compound & symmetry & method & mean atomic volume [A^3/atom] \\
\hline
CrGaS3 & P3c1, No. 158 & r²SCAN+rVV10 & 19.9 \\